DFT results

| Formula | Space group | Theory | Result |
|---|---|---|---|
| Ir3MnNp2 | No. 166 | r2SCAN | Ir quadrupolar coupling magnitude 455 MHz; highest zero-field quadrupole resonance frequency of the Ir nuclei 236 MHz |
| AlIrZr4 | No. 97 | r2SCAN | Ir quadrupolar coupling magnitude 192 MHz; highest zero-field quadrupole resonance frequency of the Ir nuclei 96.0 MHz |
| BaHg2F8 | I422 | r2SCAN | Hg quadrupolar coupling magnitude 212 MHz; highest zero-field quadrupole resonance frequency of the Hg nuclei 109 MHz |
| Os2Hg2O7 | No. 227 | r2SCAN | Os quadrupolar coupling magnitude 105 MHz; highest zero-field quadrupole resonance frequency of the Os nuclei 54.6 MHz |
| HgCu2SiSe3S | No. 8 | r2SCAN | Hg quadrupolar coupling magnitude 140 MHz; highest zero-field quadrupole resonance frequency of the Hg nuclei 72.4 MHz |
| Rb2IrCl4F2 | C2/m | r²SCAN+rVV10 | Ir quadrupolar coupling magnitude 799 MHz; highest zero-field quadrupole resonance frequency of the Ir nuclei 401 MHz |
| HgYbK2F6 | No. 5 | r2SCAN | Hg quadrupolar coupling magnitude 45.4 MHz; highest zero-field quadrupole resonance frequency of the Hg nuclei 23.8 MHz |
| AuLa2Ca | No. 99 | r2SCAN | Au quadrupolar coupling magnitude 118 MHz; highest zero-field quadrupole resonance frequency of the Au nuclei 59.0 MHz |
| In2AuSr3Ba3 | No. 189 | r2SCAN | Sr quadrupolar coupling magnitude 13.2 MHz; highest zero-field quadrupole resonance frequency of the Sr nuclei 2.17 MHz; principal EFG component Vzz at the Au site 18.4 ×10²¹ V/m²; Au quadrupolar asymmetry parameter ηQ 0.00; Au quadrupolar coupling magnitude 243 MHz; highest zero-field quadrupole resonance frequency of the Au nuclei 122 MHz |
| OsCuF7 | No. 74 | r²SCAN+U | Os quadrupolar coupling magnitude 469 MHz; highest zero-field quadrupole resonance frequency of the Os nuclei 236 MHz |
| SnAuCu3 | No. 198 | r2SCAN | Au quadrupolar coupling magnitude 21.6 MHz; highest zero-field quadrupole resonance frequency of the Au nuclei 10.8 MHz |
| AuRu2Pa | No. 123 | r2SCAN | Au quadrupolar coupling magnitude 130 MHz; highest zero-field quadrupole resonance frequency of the Au nuclei 65.0 MHz |
| AuBaTe2 | No. 122 | r²SCAN+rVV10 | Au quadrupolar coupling magnitude 186 MHz; highest zero-field quadrupole resonance frequency of the Au nuclei 93.1 MHz |
| OsBiSe | No. 14 | r2SCAN | Os quadrupolar coupling magnitude 200 MHz; highest zero-field quadrupole resonance frequency of the Os nuclei 102 MHz |
| Cu2HgSnTe2Se2 | Fmm2 | r²SCAN+rVV10 | Hg quadrupolar coupling magnitude 33.2 MHz; highest zero-field quadrupole resonance frequency of the Hg nuclei 17.6 MHz |
| MnBa2TeO6 | No. 225 | r²SCAN+U | Mn quadrupolar coupling magnitude 0.078 MHz; highest zero-field quadrupole resonance frequency of the Mn nuclei 0.023 MHz |
| CrPd6Au | P4/mmm | r2SCAN | Au quadrupolar coupling magnitude 30.9 MHz; highest zero-field quadrupole resonance frequency of the Au nuclei 15.4 MHz |
| Hf3IrAl3Si2 | P-62m | r2SCAN | Ir quadrupolar coupling magnitude 54.4 MHz; highest zero-field quadrupole resonance frequency of the Ir nuclei 27.2 MHz |
| Ca2PdAuN | P4/mmm | r2SCAN | Au quadrupolar coupling magnitude 75.9 MHz; highest zero-field quadrupole resonance frequency of the Au nuclei 38.0 MHz |
| C12H32Au2Cl8N2O6 | No. 2 | r²SCAN+rVV10 | Au quadrupolar coupling magnitude 13.3 MHz; highest zero-field quadrupole resonance frequency of the Au nuclei 6.99 MHz |
| Sn2PtIrLa | No. 129 | r2SCAN | Ir quadrupolar coupling magnitude 18.6 MHz; highest zero-field quadrupole resonance frequency of the Ir nuclei 9.32 MHz; principal EFG component Vzz at the Pt site 5.03 ×10²¹ V/m²; Pt quadrupolar asymmetry parameter ηQ 0.00 |
| AlAu2Sc | No. 194 | r2SCAN | Au quadrupolar coupling magnitude 9.57 MHz; highest zero-field quadrupole resonance frequency of the Au nuclei 4.79 MHz |
| In5Au2Sr | No. 71 | r2SCAN | Au quadrupolar coupling magnitude 103 MHz; highest zero-field quadrupole resonance frequency of the Au nuclei 55.8 MHz |
| AuAg5Mg2 | No. 55 | r2SCAN | Au quadrupolar coupling magnitude 108 MHz; highest zero-field quadrupole resonance frequency of the Au nuclei 57.3 MHz |